Computed values

| formula | space group | method | remark | result |
|---|---|---|---|---|
| NaCePo2 | R-3m | r2SCAN+rVV10 | - | cell volume per atom 35.7 Å³/atom |
| Cr2RuIr5 | Amm2 | r2SCAN meta-GGA | - | cell volume per atom 13.6 Å³/atom |
| Mg4AuSn3 | P4/mmm | r2SCAN meta-GGA | - | L* value 91; CIE a* 3; CIELAB b* 1; CIELAB chroma C* 3 |
| C10H3Cl6NO | P21 | r2SCAN+rVV10 | - | magnitude of CQ(N) 3.85 MHz; highest nuclear quadrupole resonance frequency of nitrogen 3.02 MHz |
| Cu2ZrTeSeS | C2/m | r2SCAN meta-GGA | - | Eg (r2SCAN, no SOC) 0.18 eV |
| BaNd2Ti3O10 | Cmcm | r2SCAN shifted to the HSE06 gap | 4f levels left out | direct-transition absorption onset at α = 1 × 10⁴ cm⁻¹ 4.21 eV; computed absorption onset relative to the band gap 0.68 eV; direct-transition absorption onset at α = 10 × 10⁴ cm⁻¹ 4.88 eV; direct contribution to the absorption coefficient at 589 nm 0.00 per μm; η_max of an ideal 0.5 μm thick solar cell (direct transitions only) 0.1 % |
| SrPd2Sb | Pna21 | r2SCAN meta-GGA | - | Vzz at the Sr nucleus 3.65 ×10²¹ V/m²; (Vxx − Vyy)/Vzz at the Sr site 0.53; magnitude of CQ(Sr) 26.9 MHz; highest nuclear quadrupole resonance frequency of strontium 4.38 MHz; Vzz at the Sb nucleus 14.1 ×10²¹ V/m²; (Vxx − Vyy)/Vzz at the Sb site 0.42 |
| C17H13NO4 | P21 | r2SCAN+rVV10 | - | computed Eg 2.88 eV |
| FePdAgAu | P4mm | r2SCAN meta-GGA | - | closest Fe–Pd contact distance 2.62 Å; closest Fe–Au contact distance 2.74 Å; distance between nearest silver atoms 2.82 Å |
| Pd5ZnAs | P4/mmm | r2SCAN meta-GGA | - | closest Pd–As contact distance 2.49 Å; distance between nearest palladium atoms 2.76 Å; closest Pd–Zn contact distance 2.76 Å |
| BiSnTe2 | Cmcm | HSE06 hybrid DFT | - | computed Eg 0.00 eV |
| HfVAl2 | P4/mmm | r2SCAN meta-GGA | - | product of resistivity and electron mean free path along the least favourable axis 19.5 ×10⁻¹⁶ Ω m² |